Simulation summary

| Formula | Space group | Theory | Remark | Mixing enthalpy with respect to I4/mmm Ba$_2$ZrO$_4$ and I4/mmm Ba$_2$SnO$_4$ [meV per atom] |
|---|---|---|---|---|
| Ba$_4$ZrSnO$_8$ | Cmmm | HSE | doubtful: it includes the strain energy of another functional's geometry | -6.844 |